First-principles data

Within GW (G0W0@PBE), ordered Sc0.25Ga0.25Al0.5N (#6) is found to have a calculated band gap of 4.25 eV. Cs2SiCl2F4 (#139) (+1% isotropic strain within the (110) plane) was studied in vdW-DF-C09, where its average electron effective mass equals 0.57 m₀. Within DFT (PBEsol), CaF2 (Fm-3m) (+2.25% shear strain between [001] and [110]) is found to have an E(ε) − E(0) of 0.697 meV atom⁻¹ and a shear stress of 0.748 GPa. NbOCl3 (#113) (+3.6% uniaxial strain parallel to [100]) was studied in HSE06@PBE, where its calculated band gap equals 4.52 eV.